Calculated properties

[DFT (PBEsol)] rutile MnO2, neutral Mn monovacancy (VMn), 24-atom cell: average outward relaxation of the first-neighbor shell around the defect = 0.124 Å, max. displacement of host atoms = 0.176 Å
[rVV10] WMoTe4 (P21/m), neutral Te vacancy (site 2 of 4), 24-atom cell: average outward relaxation of the first-neighbor shell around the defect = 0.097 Å, max. displacement of host atoms = 0.149 Å
[DFT (PBEsol)] AlCu intermetallic (R-3m, no. 166), neutral Cu monovacancy (VCu), 32-atom cell: average outward relaxation of the first-neighbor shell around the defect = 0.005 Å, max. displacement of host atoms = 0.051 Å
[DFT (PBEsol)] titanium carbide (Ti8C5) (R-3m, no. 166), neutral C monovacancy (VC) (site 3 of 3), 26-atom cell: average outward relaxation of the first-neighbor shell around the defect = 0.058 Å, max. displacement of host atoms = 0.068 Å
[DFT (PBEsol)] NbW3Mo3 intermetallic (R3m, no. 160), neutral Mo monovacancy (VMo) (next to 3 Mo, 3 Nb and 2 W), 28-atom cell: average outward relaxation of the first-neighbor shell around the defect = -0.030 Å, max. displacement of host atoms = 0.094 Å
[DFT (PBEsol)] Sn3GeO8 (Cmmm, no. 65), neutral Sn monovacancy (VSn) (site 1 of 2), 24-atom cell: average outward relaxation of the first-neighbor shell around the defect = 0.063 Å, max. displacement of host atoms = 0.113 Å
[DFT (r2SCAN)] SrAu5 intermetallic (P6/mmm, no. 191), neutral Sr monovacancy (VSr), 54-atom cell: average outward relaxation of the first-neighbor shell around the defect = -0.029 Å, max. displacement of host atoms = 0.189 Å
[DFT (r2SCAN)] scandium aluminum indium oxide (ScAl2InO6) (R3, no. 146), neutral Al monovacancy (VAl) (site 2 of 2), 40-atom cell: average outward relaxation of the first-neighbor shell around the defect = 0.205 Å, max. displacement of host atoms = 0.407 Å